Simulation summary

near-interface Ga dangling bond with three N back-bonds at Al<sub>2</sub>SiO<sub>5</sub>/GaN(0001), 0.9 Å into the GaN from interface 1, the Ga face, (0001), of GaN against Al2SiO5, total charge 0, reaction: among the atoms of Ga• + H2, a step that breaks H-H and forms Ga-H / HISS (remark: one path at one site in one model; the end was held apart, and is no minimum; not checked against measurements) / relative energy of the final state (zero: separated neutral dangling bond and H<sub>2</sub> gas molecule): 1.49 eV